Simulation summary

crystal; space group; theory; result; experimental value
UO3; P-1; r2SCAN+rVV10; G-modulus 42 GPa; -
MgIr3Pt2Zn4; P4/mmm, tetragonal; r2SCAN meta-GGA; atomic volume 14.0 Å³ per atom; -
Rb2Be2O3; I213; HSE06 hybrid DFT; magnetization M 0.00 μB per atom; -
CoBr2·2H2O; C2/m, monoclinic; r2SCAN+rVV10; "mass per unit volume 3.53 g/cm3; signed distance to the hull of all other phases (positive above) 3 meV per atom; cohesive energy Ec 3.49 eV per atom"; density = 3.388 g/cm³ (single crystal, 298 K, X-ray density, X-ray Weissenberg)